Simulation summary

## La2MoN3 (space group Immm)
r²SCAN results
ε2^inter(0.5 eV): 5.3
ε2^inter(0.75 eV): 3.2
ε2^inter(1 eV): 2.5
ε2^inter(1.25 eV): 7.8
ε2^inter(1.5 eV): 17
ε2^inter(2 eV): 10

## hexagonal YCdZn (space group #189)
r²SCAN results
real permittivity ε′ at 633 nm: -0.28
imaginary part of the dielectric constant at a wavelength of 633 nm: 23

## orthorhombic BaRuSi (space group #63)
r²SCAN+rVV10 results
ħω_p (intraband, unscreened): 2.17 eV
lowest of the three principal unscreened plasma energies: 1.93 eV
lowest plasmon frequency: 10.75 eV
solar-weighted absorptance of an optically thick sample: 60 %
luminous transmittance of a 10 nm thick film: 44 %
spectral width of the indefinite-permittivity range: 0.00 eV

## monoclinic Fe(HF2)F2 (space group #15)
r²SCAN+U+rVV10 results
average Fe Bader charge: 2.16 e
average H Bader charge: 0.75 e
average F Bader charge: -0.73 e